compound; system; theory; remark; result
wurtzite-structured GaN(0001) thin film with cobalt (0001) top and bottom electrodes shorted together; 8 cation planes thick, hcp Co strained to fit the film, abrupt single-domain model, planes counted from the interface that the polarization points away from; r²SCAN+rVV10; "not checked against measurements; an electrode reconstructed"; "mean cation Bader charge in cation plane 1 1.59 e; mean cation Bader charge in cation plane 2 1.62 e; mean cation Bader charge in cation plane 3 1.62 e; mean cation Bader charge in cation plane 4 1.62 e; mean cation Bader charge in cation plane 5 1.62 e; mean cation Bader charge in cation plane 6 1.62 e"
a shorted capacitor of tetragonal (P4mm) PbTiO3 (001) between Pt(001) electrodes; 17 cation planes thick, ending in TiO2, at -3% biaxial strain, fcc Pt strained to fit the film, abrupt single-domain model, planes counted from the interface that the polarization points away from; r²SCAN+rVV10; not checked against measurements; "mean cation Bader charge in cation plane 1 2.23 e; mean cation Bader charge in cation plane 2 1.43 e; mean cation Bader charge in cation plane 3 2.26 e; mean cation Bader charge in cation plane 4 1.42 e; mean cation Bader charge in cation plane 5 2.26 e; mean cation Bader charge in cation plane 6 1.42 e"
a shorted capacitor of wurtzite Al0.67Sc0.33N (0001) on Ti-ended TiN(111) and under Al(111); 8 cation planes thick, ordered alloy with zigzag chains of the rarer cation, rock-salt TiN and fcc Al strained to fit the film, abrupt single-domain model, polarized away from the top interface, planes counted from the interface that the polarization points away from; r²SCAN+rVV10; "not checked against measurements; the bottom electrode is strained by up to 5.6%; an electrode reconstructed"; "mean cation Bader charge in cation plane 1 2.22 e; mean cation Bader charge in cation plane 2 2.23 e; mean cation Bader charge in cation plane 3 2.22 e; mean cation Bader charge in cation plane 4 2.23 e; mean cation Bader charge in cation plane 5 2.23 e; mean cation Bader charge in cation plane 6 2.23 e"
shorted thin-film capacitor of wurtzite-structured Al0.67Sc0.33N(0001) with Si-terminated NiSi2(111) as top and bottom electrodes; 8 cation planes thick, ordered alloy with zigzag chains of the rarer cation, fluorite-type NiSi2 strained to fit the film, abrupt single-domain model, polarized from bottom to top, with one N moved from the film's outermost layer into the electrode at the top interface, one per 83 Å², neutral cell, planes counted from the interface that the polarization points away from; r²SCAN+rVV10; not checked against measurements; "mean cation Bader charge in cation plane 1 2.22 e; mean cation Bader charge in cation plane 2 2.23 e; mean cation Bader charge in cation plane 3 2.23 e; mean cation Bader charge in cation plane 4 2.23 e; mean cation Bader charge in cation plane 5 2.23 e; mean cation Bader charge in cation plane 6 2.22 e"
P4mm PbZr0.5Ti0.5O3(001) slab between two SrO-terminated SrNbO3(001) electrodes held at the same potential; 17 cation planes thick, ending in (Zr,Ti)O2, ordered alloy, cubic perovskite SrNbO3 strained to fit the film, abrupt single-domain model, planes counted from the interface that the polarization points away from; r²SCAN+rVV10; not checked against measurements; "mean cation Bader charge in cation plane 1 2.45 e; mean cation Bader charge in cation plane 2 1.40 e; mean cation Bader charge in cation plane 3 2.46 e; mean cation Bader charge in cation plane 4 1.40 e; mean cation Bader charge in cation plane 5 2.46 e; mean cation Bader charge in cation plane 6 1.40 e"
(001)-oriented polar orthorhombic HfO2 (space group Pca2_1) between short-circuited nitrogen-terminated WN(0001) electrodes; 8 cation planes thick, NiAs-type WN strained to fit the film, abrupt single-domain model, polarization counted from cubic fluorite, planes counted from the interface that the polarization points away from; r²SCAN+rVV10; "not checked against measurements; the electrode is strained by up to 6.7%; an electrode reconstructed"; "mean cation Bader charge in cation plane 1 2.61 e; mean cation Bader charge in cation plane 2 2.64 e; mean cation Bader charge in cation plane 3 2.64 e; mean cation Bader charge in cation plane 4 2.65 e; mean cation Bader charge in cation plane 5 2.65 e; mean cation Bader charge in cation plane 6 2.65 e"
shorted capacitor of monoclinic (P21/c) Hf0.5Zr0.5O2 (001) between Ti-ended TiN(111) electrodes; 8 cation planes thick, ordered alloy, clamped to the polar phase's lattice, twofold axis a along the polar phase's long axis, rock-salt TiN strained to fit the film, abrupt single-domain model, planes counted from an interface, mean of both sides; r²SCAN+rVV10; not checked against measurements; "mean cation Bader charge in cation plane 1 1.98 e; mean cation Bader charge in cation plane 2 2.65 e; mean cation Bader charge in cation plane 3 2.66 e; mean cation Bader charge in cation plane 4 2.66 e"
Mo/o-Hf0.5Zr0.5O2/Mo stack in short circuit ((001)-oriented Pca2_1 film, (110)-oriented metal); 8 cation planes thick, ordered alloy, bcc Mo strained to fit the film, abrupt single-domain model, polarization counted from cubic fluorite, with La in place of all the outermost cations and 1/2 O removed for each outermost cation at its top interface, polarized toward the top interface, planes counted from the interface that the polarization points away from; r²SCAN+rVV10; not checked against measurements; "mean cation Bader charge in cation plane 1 2.44 e; mean cation Bader charge in cation plane 2 2.67 e; mean cation Bader charge in cation plane 3 2.67 e; mean cation Bader charge in cation plane 4 2.67 e; mean cation Bader charge in cation plane 5 2.67 e; mean cation Bader charge in cation plane 6 2.67 e"
W/o-Hf0.5Zr0.5O2/W stack in short circuit ((001)-oriented Pca2_1 film, (110)-oriented metal); 8 cation planes thick, ordered alloy, bcc W strained to fit the film, abrupt single-domain model, polarization counted from cubic fluorite, with 1 O added for each outermost cation at its top interface, polarized away from the top interface, planes counted from the interface that the polarization points away from; r²SCAN+rVV10; not checked against measurements; "mean cation Bader charge in cation plane 1 2.66 e; mean cation Bader charge in cation plane 2 2.67 e; mean cation Bader charge in cation plane 3 2.67 e; mean cation Bader charge in cation plane 4 2.67 e; mean cation Bader charge in cation plane 5 2.67 e; mean cation Bader charge in cation plane 6 2.67 e"
metal-ferroelectric-metal stack of (001)-oriented P4mm PbZr0.5Ti0.5O3 and Al(001) electrodes at zero bias; 17 cation planes thick, ending in PbO, ordered alloy, fcc Al strained to fit the film, abrupt single-domain model, planes counted from the interface that the polarization points away from; r²SCAN+rVV10; "not checked against measurements; an electrode reconstructed"; "mean cation Bader charge in cation plane 1 1.28 e; mean cation Bader charge in cation plane 2 2.45 e; mean cation Bader charge in cation plane 3 1.40 e; mean cation Bader charge in cation plane 4 2.46 e; mean cation Bader charge in cation plane 5 1.40 e; mean cation Bader charge in cation plane 6 2.46 e"
a shorted capacitor of wurtzite GaN (0001) between N-ended MoN(0001) electrodes; 8 cation planes thick, NiAs-type MoN strained to fit the film, abrupt single-domain model, planes counted from the interface that the polarization points away from; r²SCAN+rVV10; "not checked against measurements; an electrode reconstructed"; "mean cation Bader charge in cation plane 1 1.61 e; mean cation Bader charge in cation plane 2 1.60 e; mean cation Bader charge in cation plane 3 1.62 e; mean cation Bader charge in cation plane 4 1.62 e; mean cation Bader charge in cation plane 5 1.62 e; mean cation Bader charge in cation plane 6 1.62 e"
shorted ZrO2 FeCAP (Pca21 phase, (001) orientation) with RhAl(110) on both sides; 8 cation planes thick, CsCl-type RhAl strained to fit the film, abrupt single-domain model, polarization counted from cubic fluorite, planes counted from the interface that the polarization points away from; r²SCAN+rVV10; not checked against measurements; "mean cation Bader charge in cation plane 1 2.56 e; mean cation Bader charge in cation plane 2 2.68 e; mean cation Bader charge in cation plane 3 2.68 e; mean cation Bader charge in cation plane 4 2.68 e; mean cation Bader charge in cation plane 5 2.68 e; mean cation Bader charge in cation plane 6 2.68 e"